Calculated properties

When an interstitial silicon atom (Si$_{\mathrm{i}}$) in indium phosphide (InP) is calculated with DD-RSH-CAM (remark: the guest may have taken a host atom's site), the distance from the Si atom to its nearest neighbour, P (charge +4) is 2.28 Å and the distance from the Si atom to its nearest neighbour, P (charge 0) is 2.27 Å.
When an interstitial silicon atom (Si$_{\mathrm{i}}$) in gallium phosphide (GaP) is calculated with DD-RSH-CAM (remark: the guest may have taken a host atom's site; this charge state isn't settled), the distance from the Si atom to its nearest neighbour, P (charge +3) is 2.25 Å.
When a silicon dopant on a boron site (Si$_{\mathrm{B}}$) in cubic boron phosphide is calculated with DFT-r2SCAN, the distance from the Si atom to its nearest neighbour, P (charge +1) is 2.13 Å and the displacement of the Si atom from the lattice site (charge +1) is 0.02 Å.